{"compound": "the reaction Ru(tmm)(CO)3* → Ru(CO)3* + tmm* on Ru(10-15) precovered with 2.4 tmm per nm²", "system": "1.69 nm² cell, tmm: trimethylenemethane", "method": "harmonic transition-state theory on RPBE//rev-vdW-DF2", "remark": "a ligand is bound by another atom than usual; the barrier may be far too high, as the path may not begin at the reactant's lowest pose; may be too fast, as any rise to the separated fragments isn't counted; the reactant is unbound in this method, so this means little", "200 °C forward rate constant, log10(k/s⁻¹)": 8.6, "300 °C forward rate constant, log10(k/s⁻¹)": 9.6, "400 °C forward rate constant, log10(k/s⁻¹)": 10.4}